When BaB2SiS6 in P1 is calculated with PBEsol (remark: without LO-TO splitting), the ω_max(Γ) is 704 cm⁻¹.

We ran PBEsol on CrO2 in Pa-3 and found that its total magnetic moment per atom is 0.67 μB/atom. In the lab, CrO2 (rutile, P42/mnm) shows a saturation moment per atom of 0.67 μB (magnetization).

We ran HSE06 on Hf2Ti2O in P4/mmm (+2% uniaxial strain along [110], other dimensions held) and found that its average DOS within approximately ±0.2 eV of the Fermi level is 0.498 states/eV per atom, its strain energy E_s is 5.376 meV per atom and its uniaxial stress (+ tensile, − compressive) is 5.428 GPa.

When AlMn in Pm-3m ((110) biaxial strain, ε_∥ = +1.6%, ε_⊥ = 0) is calculated with PBEsol, the average DOS within approximately ±0.2 eV of the Fermi level is 1.075 states/eV per atom, the ⟨v_F⟩ is 2.508 10⁵ m/s, the spin polarization near the Fermi level is -81.49 %, the maximum local spin moment is 1.862 μB, the strain energy E_s is 7.198 meV per atom and the average in-plane stress (tensile positive) is 5.645 GPa. Measurements on unstrained AlMn (τ, P4/mmm) find an ordered moment of 1.94 μB (for Mn).